{"formula": "YAG (Y3Al5O12)", "sg": "Ia-3d", "case": "Si on O's site", "xc": "G0W0 from r²SCAN + r²SCAN relaxation energies", "remark": "a charge may not be stable; the host's gap may be too narrow; not converged with the cell's size; not checked against measurements", "(0/−) acceptor level above the valence band [eV]": 5.94, "(−/2−) double acceptor level above the valence band [eV]": 6.00}
{"formula": "β-Si3N4", "sg": "P63/m", "case": "interstitial Al", "xc": "DD-RSH-CAM", "remark": "a lower state may be missing; a charge may not be stable; this method missed its lab check", "(3+/2+) triple donor level above the valence band [eV]": 2.11, "(3+/2+) triple donor level below the conduction band [eV]": 4.77, "(2+/+) double donor level above the valence band [eV]": 2.22, "(2+/+) double donor level below the conduction band [eV]": 4.66}
{"formula": "F adatom on free-standing monolayer black phosphorus", "xc": "rev-vdW-DF2", "remark": "such values missed their lab check", "(+/0) donor level above the valence band [eV]": 0.02, "(+/0) donor level below the conduction band [eV]": 0.76, "ε(+1/0) − E_vac [eV]": -5.13, "(0/−) acceptor level above the valence band [eV]": 0.76, "(0/−) acceptor level below the conduction band [eV]": 0.02, "ε(0/-1) − E_vac [eV]": -4.39}
{"formula": "wurtzite ZnO", "sg": "P63mc", "case": "Mo on Zn's site", "xc": "HSE06", "remark": "less sure for a partly filled d or f shell; the host's gap may be too narrow", "(4+/3+) transition level above the valence band [eV]": 0.31, "(4+/3+) transition level below the conduction band [eV]": 2.23, "(3+/2+) triple donor level above the valence band [eV]": 1.25, "(3+/2+) triple donor level below the conduction band [eV]": 1.30}
{"formula": "single Mo vacancy in a freestanding 2H-MoS2 monolayer", "xc": "rev-vdW-DF2", "remark": "such values missed their lab check", "(−/2−) double acceptor level above the valence band [eV]": 1.88, "(−/2−) double acceptor level below the conduction band [eV]": -0.15, "ε(-1/-2) − E_vac [eV]": -4.28}
{"formula": "4H-SiC", "sg": "P63mc", "case": "Ru on Si's site, on the 2b site with 4 C neighbours at a mean 1.89 Å", "xc": "r²SCAN with HSE06 band edges", "remark": "less sure for a partly filled d or f shell; a charge may not be stable; the host's gap may be too narrow", "(2+/+) double donor level above the valence band [eV]": 0.29, "(2+/+) double donor level below the conduction band [eV]": 2.85}
{"formula": "MgAl2O4 spinel", "sg": "Fd-3m", "case": "interstitial B", "xc": "HSE06", "remark": "a lower state may be missing; a charge may not be stable; the host's gap may be too narrow; this method missed its lab check", "(2−/3−) triple acceptor level above the valence band [eV]": 7.18, "(2−/3−) triple acceptor level below the conduction band [eV]": 0.00}
{"formula": "ferroelectric LiTaO3", "sg": "R3c", "case": "point defect As_O", "xc": "DD-RSH-CAM", "remark": "this method missed its lab check", "(3+/+) transition level above the valence band [eV]": 4.74, "(3+/+) transition level below the conduction band [eV]": 1.88, "(+/−) transition level above the valence band [eV]": 4.83, "(+/−) transition level below the conduction band [eV]": 1.79}
{"formula": "extra Na atom in OSG (SiCOH) with a methyl group on every Si", "case": "mean over cells' lowest sites", "xc": "DD-PBE0 on r²SCAN geometries", "remark": "not checked against measurements; the glass is a bond-switching model", "(+/0) donor level above the valence band [eV]": 7.55}
{"formula": "Sn atom inserted into amorphous Al2O3", "case": "mean over cells' lowest sites", "xc": "HSE06 on r²SCAN geometries", "remark": "not checked against measurements; a learned potential made the glass", "(4+/2+) transition level above the valence band [eV]": 1.51, "(2+/0) transition level above the valence band [eV]": 3.99}
{"formula": "orthorhombic Si2ON2", "sg": "Cmc21", "case": "point defect Ta_Si", "xc": "G0W0 from r²SCAN + r²SCAN relaxation energies", "remark": "spin-orbit coupling matters here, and is left out; less sure for a partly filled d or f shell; the host's gap may be too narrow; not converged with the cell's size; not checked against measurements", "(+/0) donor level above the valence band [eV]": 4.28}
{"formula": "monoclinic WO3", "sg": "P21/c", "case": "point defect Ge_W", "xc": "r²SCAN with HSE06 band edges", "remark": "the host's gap is unsure; the carriers probably lie mostly on the host's atoms", "(3+/2+) triple donor level above the valence band [eV]": 0.92, "(3+/2+) triple donor level below the conduction band [eV]": 2.19, "(2+/2−) transition level above the valence band [eV]": 1.29, "(2+/2−) transition level below the conduction band [eV]": 1.81}